DFT results

amorphous InGaZnO4 quenched at 3 K/ps, O atom (bonded to 1 Ga and 2 Zn; 3.01 Å from the defect) at interstitial H (charge -1; as H on metal; nearest metals Ga at 1.6 Å, In at 2.1 Å, Zn at 2.6 Å, Zn at 3.2 Å and Zn at 3.3 Å) by HSE06 on r2SCAN geometries (remark: such values missed their lab check; a learned potential made the glass; usually not the lowest form at this charge; includes a lasting rearrangement of the glass) -> ¹⁷O quadrupolar coupling constant C_Q 5.35 MHz
bare C54-TiSi2(001), MoCl5 adsorbed on a full inhibitor layer of butylphosphonic acid (bound by BuPO3H2 → PC4H10O3* + H*; 3.8 per nm²), less one molecule per cell,, 1.57 nm² cell by rev-vdW-DF2//r2SCAN+rVV10 (remark: not checked against measurements; includes a rearrangement of the surface; the adsorbed precursor is ionized, so this holds only at about one per cell; the slab has a lower form) -> non-dissociative adsorption energy (negative if bound) -1.83 eV
rutile SnO2 in P42/mnm, Sn-site Ca (Ca_Sn) by r2SCAN with HSE06 band edges -> most positive stable charge state 0.00 e, minimum stable charge state -2 e
interstitial O at the asymmetric 53° grain boundary (12 -10 -2 3)/(-4 -6 10 13) in hcp Ru, site ranked 135 of 161 by stability with a machine-learned interatomic potential (1 = most stable), 0.77 solute atoms/nm² by PBEsol + Landauer transport (remark: the same calculation in r2SCAN missed its lab check on pure metals' clean boundaries; may depend on the cell's size) -> increase in resistance-area product over the clean boundary 0.068 fΩ m², AR 0.856 fΩ m², mean reflection probability, electrons incident from (12 -10 -2 3) grain 54.0 %, mean reflection probability, electrons incident from (-4 -6 10 13) grain 60.9 %, G/A (Landauer) 0.6714 ×10¹⁵ S/m²
α-quartz SiO2(0001) with a silanol number of 9.7 OH/nm² (all geminal), etch step (*O)2Si(OH)2 + H3PO4(g) → (*O)Si(OH)2(OPO(OH)2) + *OH (H3PO4 breaking the Si-O back bond), 1.44 nm² surface cell by transition-state theory on HSE06-D3(BJ)//r2SCAN+rVV10 with a ωB97M-V cluster correction (remark: r2SCAN+rVV10 missed its lab check on barriers) -> base-10 logarithm of the reaction rate in s⁻¹ per unoccupied site, starting from the gaseous reactant at 1 Torr and 250 °C -10.5, base-10 logarithm of the reaction rate in s⁻¹ per unoccupied site, starting from the gaseous reactant at 1 Torr and 600 °C -6.7, common logarithm of the rate coefficient in s⁻¹ for crossing the barrier from the adsorbed state at 25 °C -21.4, common logarithm of the rate coefficient in s⁻¹ for crossing the barrier from the adsorbed state at 250 °C -7.4, common logarithm of the rate coefficient in s⁻¹ for crossing the barrier from the adsorbed state at 600 °C 0.1
4-layer stack of BN in Ab Bc Ca Ab stacking, stacking written from the bottom layer up, anion sites capitalized by rev-vdW-DF2 (remark: not checked against measurements) -> separation of the closest atomic planes of layers 1 and 2 (numbered bottom to top) 3.273 angstrom, separation of the closest atomic planes of layers 2 and 3 (numbered bottom to top) 3.262 angstrom, separation of the closest atomic planes of layers 3 and 4 (numbered bottom to top) 3.273 angstrom
P42/nmc-phase Hf0.25Zr0.75O2 whose cation sites are 3.12% Ca and whose O sites are 1.56% vacant, the vacancies compensating the dopant, 0 GPa, Zr24Hf7CaO63 quasirandom supercell, single configuration by HSE (remark: not checked against measurements) -> mean optical dielectric constant 4.62
O2 adsorbed on Rh(111) precovered with 3.0 CH2CHCH2 per nm², 1.01 nm² cell by rev-vdW-DF2 (remark: this method missed its lab check on clean surfaces) -> adsorption energy E_ads (negative = bound) -1.86 eV
rhombohedral LaAlO3, Ti interstitial (Ti_i) by r2SCAN with HSE06 band edges (remark: a lower state may be missing; the guest may have taken a host atom's site; a further charge may be stable) -> most positive stable charge state 4 e
H2* dissociation to 2 H* on CH/Ir(111) at a coverage of 7.8 CH/nm², surface cell area 1.03 nm² by r2SCAN+rVV10//rev-vdW-DF2 (remark: not checked against measurements) -> ΔE of reaction with adsorbates at infinite separation -0.76 eV
reaction 3 Mo(CO)6(g) + 2 SiH2Cl2(g) → Mo3Si(s) + SiCl4(g) + 18 CO(g) + 2 H2(g) by optB88-vdW//rev-vdW-DF2 (remark: this method missed its lab check, putting depositions too far uphill) -> electronic contribution to the reaction energy 14.03 eV, Δ_rG at 200 °C, p_i = 1 bar for every gas 2.41 eV, Δ_rG at 300 °C, p_i = 1 bar for every gas 0.21 eV, Δ_rG at 400 °C, p_i = 1 bar for every gas -1.96 eV
one Ca atom on free-standing graphene with a 21.8° tilt boundary of pentagons and heptagons by r2SCAN+rVV10 (remark: this method missed its lab check) -> −ΔE_ads at the most stable site, relative to the free atom 2.10 eV, penetration transition-state energy vs. free atom 7.82 eV, E_f at the lowest-energy site (μ_Ca = bulk Ca) 0.14 eV, energy at the through-sheet saddle point with respect to bulk calcium 10.06 eV, energy of the lowest-energy site referenced to the adatom on the pristine sheet -0.90 eV, transition-state energy for passing through the sheet, relative to an adatom on the pristine sheet 9.02 eV
gaseous SnCl3(NEt2), name: trichloro(diethylamido)tin by binary-encounter-Bethe (BEB) theory on Hartree-Fock orbitals with an ωB97M-V threshold (remark: not checked against measurements) -> peak total electron-impact ionisation cross-section 24.3 Å², electron energy at the ionization cross section maximum 74 eV
diamond cubic Si in Fd-3m, vanadium interstitial, net charge: +2, unpaired electrons: 3, free-carrier scattering omitted by PBEsol (partly with r2SCAN force constants) + T-matrix and Boltzmann transport (remark: the same calculation in r2SCAN missed its lab check on dopants that give free carriers; leaves out scattering by the defect's spin or reorientation) -> defect concentration n_d that lowers κ_L by 10% at 300 K 1.5e+19 per cm³, defect concentration n_d that lowers κ_L by 50% at 300 K 2.2e+20 per cm³
Fe in Im-3m, brittle cleavage along a (110) sheet of Cu solutes occupying Fe lattice sites, copper sheet concentration 4.55/nm², equivalent to 1 in every 4 primitive planar cells, neutral supercell, split at an interlayer distance of 1.97 Å by r2SCAN+rVV10 on rescaled PBEsol geometries (remark: not checked against measurements) -> energy per unit cross-sectional area to cleave into two relaxed surfaces 5.27 J m⁻²
hydroxylated hexagonal La2O3(0001) surface with 10.0 OH/nm², reaction O-H* + AlCl3 → O-AlCl2* + HCl (first ligand exchange), 1.20 nm² surface cell by r2SCAN+rVV10 -> ZPE contribution to the adsorption energy of the precursor state before reaction 0.07 eV, ZPE(separated products) − ZPE(separated reactants) -0.08 eV
corundum (Al2O3), Al-site Cu (Cu_Al), charge 0, spin 1, about C3 symmetry, nucleus: Cu with 6 O at 1.93 to 2.00 Å, part of the defect and with the most spin by PBEsol on HSE06 geometries -> integrated spin magnetization in the atom's Voronoi volume 0.931 electrons
slab model of the orthorhombic Pca21 Hf0.5Zr0.5O2 (111) surface (free-standing, 5 cation layers), polar axis along c, alternating Hf and Zr planes, 2 H2O adsorbed per 45 Å² surface cell on each side by r2SCAN on r2SCAN+rVV10 geometries (remark: not checked against measurements) -> energy of the parent bulk crystal relative to the bulk monoclinic (P21/c) phase 54.6 meV per cation
cyclo[CCHCH2CH2CHCH]* on Co(0001) by r2SCAN+rVV10//rev-vdW-DF2 (remark: the same calculation in rev-vdW-DF2 missed its lab check) -> formation energy ΔE_f with respect to gaseous CH4 and H2 6.43 eV
gas-phase decomposition of the GeH2(CF3)⁻ anion to CF3⁻ and neutral GeH2 by ωB97M-V//ωB97X-D3(BJ) (remark: not checked against measurements) -> dissociation energy at 0 K 2.70 eV
NH3 adsorbed on Si-terminated Mo5Si3(110) by rev-vdW-DF2 (remark: this method missed its lab check on binding energies) -> harmonic Gibbs free energy of adsorption at 10 Pa and 200 °C 0.23 eV, harmonic Gibbs free energy of adsorption at 10 Pa and 300 °C 0.45 eV, harmonic Gibbs free energy of adsorption at 10 Pa and 400 °C 0.67 eV
interstitial fluorine in amorphous indium gallium zinc oxide (In:Ga:Zn = 3:1:2), site occupied as fluoride at defect charge -1, F lying 2.02 and 2.07 Å from two Zn cations and 2.31 Å from one In, electron chemical potential at the CBM, ½F2 reference state by DD-PBE0 (remark: a learned potential made the glass; not checked against measurements; one site in one model) -> energy required to form the defect in charge state -1 -3.27 eV
wurtzite AlN, O-vacancy pair (O_N–V_N), charge +1, spin 1/2, about Cs symmetry, nucleus: Al with 3 N at 1.88 to 1.92 Å, 2.92 Å from the atom with the most spin by HSE (remark: the isotropic part lacks core polarization) -> ²⁷Al principal hyperfine constant A_ii (smallest in magnitude) 22.2 MHz, ²⁷Al principal hyperfine constant A_ii (middle in magnitude) 25.2 MHz, largest-magnitude principal value of the ²⁷Al hyperfine tensor 49.0 MHz
Si substituting for Al at the coincidence interface of Al-terminated θ-CuAl2(001) with TiN(001), one solute atom per 0.72 nm², matched at 1:4 surface cells, rotated by 0°, TiN strained by 0.3% and 0.3% by RPBE (remark: the same calculation in r2SCAN missed its lab check; an idealized interface, with no sites tried inside the TiN) -> Rice-Wang strengthening energy per solute atom (positive = strengthening, negative = embrittling), solute remaining on the CuAl2 surface -0.23 eV